perovskite calcium iridate (at 600 K) was studied in r2SCAN, where its third-order force as a percentage of the second-order force for classical thermal displacements equals 24, its 4ph percentage of the scattering rate of heat-carrying modes equals 17 and its percentage of lattice thermal conductivity from wave-like tunnelling equals 13. Eu2MgH6 in P-3m1 was studied in r2SCAN and HSE06 (remark: has imaginary modes), where its clamped-ion dielectric permittivity ε(∞) equals 5.51, its refractive index equals 2.35, its refractive index anisotropy (Δn) equals 0.080, its R (below Eg) equals 0.162, its electronic part of the polarisability (αel) equals 14.6 Å³ per formula unit and its ωLO,max equals 1258 cm⁻¹.